Task: estimate the r²SCAN result for CaCu2Zn3 in P6/mmm, hexagonal.
Answer: a 5.244 Å and unit-cell edge length c 4.057 Å

Q: What does r²SCAN give for TaTi2O6 in P42/mnm?
A: The a is 4.691 Å and the unit-cell edge length c is 8.981 Å.

Q: What does r²SCAN give for P replacing Te (site 2 of 3) in ordered ZnS0.25Te0.75 in R3m, rhombohedral (1 of 12 replaced)?
A: The a is 4.160 Å, the unit-cell edge length c is 41.06 Å, the mean dopant-site bond length (CN = 4) is 2.313 Å and the relative change in volume per atom is -2.388 %.

Task: estimate the r²SCAN result for Rh replacing Co in B2 CoFe (1 of 16 replaced).
Answer: a 2.847 Å, mean dopant-site bond length (CN = 8) 2.516 Å and relative change in volume per atom 1.273 %

Task: estimate the r2SCAN+D3(BJ) result for Se substituting for S in 1T-NbS2 in P-3m1 (12.5% Se).
Answer: a 3.383 Å, unit-cell edge length c 5.944 Å, mean dopant-site bond length (CN = 3) 2.600 Å and relative change in volume per atom 2.001 %

Q: What does r²SCAN give for Li replacing Be in K2SrBe2F8 in R-3m, rhombohedral (1 of 8 replaced)?
A: The a is 5.391 Å, the unit-cell edge length c is 20.57 Å, the mean dopant-site bond length (CN = 4) is 1.769 Å and the relative change in volume per atom is 1.529 %.

Q: What does r²SCAN give for HfPdZn4 in P4/mmm, tetragonal?
A: The a is 3.021 Å, the unit-cell edge length c is 9.977 Å, the crystal density is 9.963 g/cm³, the mean NN distance is 2.665 Å and the separation of the closest pair of atoms is 2.619 Å.

Q: What does r²SCAN give for Ag replacing Ge in kesterite Cu2ZnGeS4 (1 of 5 replaced)?
A: The a is 5.319 Å, the unit-cell edge length c is 10.58 Å, the mean dopant-site bond length (CN = 4) is 2.449 Å and the relative change in volume per atom is 0.928 %.

Task: estimate the r²SCAN result for Bi replacing Sb in Mn2Pd4SnSb in R-3m, rhombohedral (1 of 4 replaced).
Answer: a 4.547 Å, unit-cell edge length c 22.33 Å, mean dopant-site bond length (CN = 8) 2.895 Å and relative change in volume per atom 1.082 %

Q: What does r2SCAN+rVV10 give for Li replacing Hf in 1T-HfS2 (1 of 9 replaced)?
A: The a is 3.637 Å, the unit-cell edge length c is 5.670 Å, the mean dopant-site bond length (CN = 6) is 2.605 Å and the relative change in volume per atom is -3.221 %.

Task: estimate the rev-vdW-DF2 result for Na substituting for Pt in 1T-PtS2 in P-3m1 (1 in 9).
Answer: a 3.615 Å, unit-cell edge length c 4.886 Å, mean dopant-site bond length (CN = 6) 2.653 Å and relative change in volume per atom -0.427 %

Task: estimate the PBEsol result for a (010)-oriented slab of Ag5Cu (approximately 8 Å in thickness, {11-20}-oriented with respect to the parent hexagonal axes).
Answer: a 6.641 Å, lattice parameter b 10.44 Å, mean NN distance 2.659 Å and thickness between the outermost atoms 7.100 Å